Calculated properties

With GGA-PBEsol, we obtain for Si self-diffusion along the Σ11 (113)[1-10] symmetric tilt grain boundary in diamond-cubic Si (defect charge state 0) (remark: not checked against measurements; not relaxed in its magnetic state) an activation energy in the easiest direction minus the bulk's of -1.30 eV.
With r²SCAN, we obtain for V transport along the (10-12)/[1-210] symmetric tilt grain boundary in hexagonal close-packed Ru (remark: this method missed its lab check; may depend on the cell's width) an activation energy in the easiest direction minus the bulk's of -1.08 eV and an activation energy in the easiest direction minus the bulk's, plus the segregation energy of -1.50 eV.